Compound	System	Functional	Remark	Base-10 logarithm of the W₂N(001)-to-HfO₂ uptake rate ratio at 150 °C	Base-10 logarithm of the W₂N(001)-to-HfO₂ uptake rate ratio at 250 °C	Base-10 logarithm of the W₂N(001)-to-HfO₂ uptake rate ratio at 350 °C
bare tetragonal W2N(001), of the β-Mo2N type versus amorphous HfO2 with 6.7 OH per nm²	initial uptake of tetrakis(dimethylamido)hafnium with no inhibitor, precursor at 10 Pa	transition-state theory on rev-vdW-DF2//r2SCAN+rVV10 (no better than guessing on published processes)	this method missed its lab check on sticking probabilities; first steps on ideal surfaces, not a film's selectivity; one patch of a glass that a learned potential made; the slab has a lower form; this approach missed its lab check on selectivity; uptake on W2N(001) may be too high	0.0	0.0	0.2